Calculated properties

DFT-r2SCAN run on Ti3Mo (space group Fm-3m) finished: shortest Ti–Mo distance = 2.78 angstrom, minimum Ti–Ti interatomic distance = 2.78 angstrom
r²SCAN+U+rVV10 shifted to the HSE06 gap run on Mg2CoCl6 (space group P-31m, trigonal) finished: ordinary index n_o at 589 nm (E ⊥ c) = 1.79, refractive index for 589 nm light polarised parallel to the c-axis = 1.75